formula, symmetry, method, result
Ca4As2ClBr, P2/m, PBEsol, volume 26.6 Å³ per atom
Ca5Mg, P4/mmm, rev-vdW-DF2, density of states within about 0.4 eV of the Fermi level 1.138 states/eV per atom
SnHfO3, P2_1/m, mBEEF, volume 14.3 Å³ per atom
LuBiV2O8, I-4m2, PBEsol, bulk modulus 133 GPa